- Hf4CoCu in C2/m, +0.75% uniaxial strain along [010]: MACE-MPA-0 (machine-learned potential) energy relative to the unstrained structure 0.481 meV per atom, stress along the uniaxial loading direction (positive for tension) 1.123 GPa
- Mn3Co6Ga2Si in P-3m1: GGA-PBEsol magnetization M 1.09 Bohr magnetons per atom
- HfZr2SiO8 in P-4m2: GGA-PBE electron effective mass 0.41 m₀
- CoAgGe2 in Pmn21, at 3 GPa: LDA mean density of states in a window of roughly ±0.2 eV centred on EF 0.384 states/eV per atom